With optB88-vdW//rev-vdW-DF2, we obtain for the reaction Ti(CH3CH(CH3)OH)(CH3CH(CH3)O)N* → Ti(CH3CH(CH3)O)N* + CH3CH(CH3)OH* on N/Ti-terminated TiN(100) (remark: the same calculation in rev-vdW-DF2 missed its lab check; the top lies below the separated reactants or products) an activation barrier from the adsorbed reactant of 0.68 eV.
Calculations on the surface reaction CH$_2$NH_ads → CHNH_ads + H_ads on single-crystal Mo(111) with rev-vdW-DF2 (remark: this method missed its lab check) yield an activation barrier from the adsorbed reactant of 0.56 eV and an energy of the transition state relative to the gas-phase reactant of -1.82 eV.
Calculations on the reaction Al(acac)* → Al* + acac* on Al/Ni-terminated NiAl(110) (acac: acetylacetonate) with r2SCAN+rVV10//rev-vdW-DF2 (remark: the same calculation in rev-vdW-DF2 missed its lab check) yield an activation barrier from the adsorbed reactant of 2.07 eV.
Calculations on the reaction Al(EtCp)(CH3)* → Al(CH3)* + (EtCp)* on Al/Co-terminated CoAl(110) with optB88-vdW//rev-vdW-DF2 (remark: the same calculation in rev-vdW-DF2 missed its lab check) yield an activation barrier from the adsorbed reactant of 0.44 eV.
Calculations on cleavage of fluorine from surface-bound CH$_3$F, with CH$_3$ and F both staying adsorbed, on Al$_3$Ti(110) terminated by aluminum with RPBE//rev-vdW-DF2 yield an activation barrier from the adsorbed reactant of 0.60 eV and an energy of the transition state relative to the gas-phase reactant of 0.67 eV.
With optB88-vdW//rev-vdW-DF2, we obtain for scission of chemisorbed RuF$_2$ into adsorbed RuF and adsorbed F on CsCl-type RuSi(110) with Ru/Si termination (remark: the same calculation in rev-vdW-DF2 missed its lab check) an activation barrier from the adsorbed reactant of 0.36 eV.
Calculations on Al(CH$_2$CHCH$_2$)I$_2$(a) → Al(CH$_2$CHCH$_2$)I(a) + I(a) on RhAl(110)-Al/Rh with r2SCAN+rVV10//rev-vdW-DF2 (remark: the same calculation in rev-vdW-DF2 missed its lab check; the top lies below the separated reactants or products) yield an activation barrier from the adsorbed reactant of -0.01 eV and an energy of the transition state relative to the gas-phase reactant of -3.87 eV.
With optB88-vdW//rev-vdW-DF2, we obtain for cleavage of fluorine from surface-bound SiF$_3$, with SiF$_2$ and F both staying adsorbed, on Mo$_5$Si$_3$(110) terminated by silicon (remark: the same calculation in rev-vdW-DF2 missed its lab check) an activation barrier from the adsorbed reactant of 0.62 eV.
Calculations on the conversion of surface-bound cyclo[CH(SiH)CHCHCHCH] to surface-bound cyclo[CH(Si)CHCHCHCH] and one hydrogen adatom on the scandium/silicon-terminated (010) face of ScSi (cell edges c < a < b) with RPBE//rev-vdW-DF2 (remark: the program warned about an electronic state) yield an activation barrier from the adsorbed reactant of 0.44 eV.
Calculations on the reaction Al(CH3CH(CH2)CH3)Br* → AlBr* + CH3CH(CH2)CH3* on Al-terminated Al3Ta(110) with r2SCAN+rVV10//rev-vdW-DF2 (remark: the same calculation in rev-vdW-DF2 missed its lab check) yield an activation barrier from the adsorbed reactant of 1.14 eV.
Calculations on the reaction Ru(C2H5)Cp(CO)2* → RuCp(CO)2* + C2H5* on Ru(0001) precovered with 5.0 O per nm² (slab area 1.59 × 10⁻¹⁴ cm² per cell) with r2SCAN+rVV10//rev-vdW-DF2 (remark: the same calculation in rev-vdW-DF2 missed its lab check on clean surfaces' barriers) yield an activation barrier from the adsorbed reactant of 0.67 eV, an energy of the transition state relative to the gas-phase reactant of -1.93 eV and an energy of the transition state less that on the clean surface, both relative to the gas of 0.98 eV.
With RPBE//rev-vdW-DF2, we obtain for the reaction C2H4* → 2 CH2* on Co/Si-terminated CoSi(100) an activation barrier from the adsorbed reactant of 1.17 eV and an energy of the transition state relative to the gas-phase reactant of 0.48 eV.
Calculations on formation of cyclo[C(CCH)CCHCHCH]* and O* from cyclo[C(CCHO)CCHCHCH]* on the Rh(211) facet with RPBE//rev-vdW-DF2 yield an activation barrier from the adsorbed reactant of 1.28 eV.
With rev-vdW-DF2, we obtain for H–N bond cleavage in adsorbed NH, leaving H* and N*, on θ-CuAl$_2$(001) with Al termination (remark: this method missed its lab check) an activation barrier from the adsorbed reactant of 1.78 eV.
Calculations on the surface reaction CH$_3$CH(CH$_2$)NCHCNC(CH$_2$)CH$_2$_ads → CH$_3$CH(CH)NCHCNC(CH$_2$)CH$_2$_ads + H_ads on single-crystal Ni(111) with r2SCAN+rVV10//rev-vdW-DF2 (remark: the same calculation in rev-vdW-DF2 missed its lab check; its magnetic state may differ from rev-vdW-DF2's) yield an activation barrier from the adsorbed reactant of 0.44 eV.
Calculations on the reaction SiBrCH3* → SiCH3* + Br* on Si-terminated C54-TiSi2(111) with optB88-vdW//rev-vdW-DF2 (remark: the same calculation in rev-vdW-DF2 missed its lab check) yield an activation barrier from the adsorbed reactant of 0.39 eV.